Calculated properties

Q: What does rSCAN give for a two-dimensional (2D) nanosheet of Zn₃Si₂GeS₉?
A: The DOS within ~0.4 eV of E_F is 0.210 states/eV per atom.

Q: What does SCAN give for PtPdNi₂Ge₄ [Pm]?
A: The DOS within ~0.4 eV of E_F is 0.281 states/eV per atom.